We ran RPBE//rev-vdW-DF2 on the reaction N2H4* + I* → NH2NH* + HI* on Mo(111) (remark: not checked against measurements) and found that its reaction energy (each species adsorbed separately) is 1.40 eV.
We ran HSE on F replacing C neighboring As replacing Si in 4H-SiC (in its lowest form at each charge) (remark: not checked against measurements) and found that its lowest principal value of the elastic dipole (positive if it expands the crystal) (charge +1, Fermi level at the valence band top) is 5.4 eV, its middle principal value of the elastic dipole (positive if it expands the crystal) (charge +1, Fermi level at the valence band top) is 13.0 eV and its highest principal value of the elastic dipole (positive if it expands the crystal) (charge +1, Fermi level at the valence band top) is 19.6 eV.
When the gas-phase reaction cyclo[CH2CH2CH2CH2CH2CH2CHCH] → cyclo[CH2CH2CH2CH2CH2CHCHCH] + H is calculated with a collision-limit estimate on ωB97M-V//PBE0-D3(BJ) with Lindemann falloff (remark: not checked against measurements), the log10 of an upper bound on the rate constant in s⁻¹ (300 °C, in 100 Pa of N2) is -15.0.
When SiO2 (P3121) (α-quartz structure, in biaxial tension in (0001), equal strains in the plane, free along its normal) is calculated with GGA-PBEsol (remark: past the peak, where the crystal may have given way; past the first instability in r2SCAN), the mean in-plane true stress (at 40% biaxial strain) is 47.1 GPa.
We ran r²SCAN on a Ga atom (bonded to 5 O; 2.80 Å from the defect) at interstitial H (charge -1; as H on metal; nearest metals Ga at 1.6 Å, Ga at 2.1 Å, Ga at 2.8 Å, Ga at 2.8 Å and Ga at 3.5 Å) in Ga2O3 with an amorphous structure (remark: such values missed their lab check; a learned potential made the glass; usually not the lowest form at this charge) and found that its quadrupole coupling C_Q of ⁷¹Ga is -16.3 MHz and its field-gradient asymmetry η is 0.65.
When the N–vacancy pair in diamond cubic Si (in the lowest form on its migration path) is calculated with r²SCAN (remark: this method missed its lab check), the relaxation volume (charge -1, Fermi level at the valence band top) is -32.0 Å³ and the relaxation volume (charge -1, Fermi level at the conduction band bottom) is -29.2 Å³.
We ran PBEsol on HSE06 geometries on interstitial Pt in β-Si3N4 (P63/m) (charge +1, spin 1/2, about Ci symmetry) and found that its net spin on all the N atoms is 0.36 electrons, its net spin on all the Pt atoms is 0.62 electrons and its net spin on all the Si atoms is 0.02 electrons.
When the atomic Si adsorbate on the Ru(10-10) slab (1.4 Si atoms/nm², most stable site) is calculated with rev-vdW-DF2 (remark: this method missed its lab check on pure metals), the adsorption energy (Si taken from solid Si, negative if exothermic) is -1.52 eV.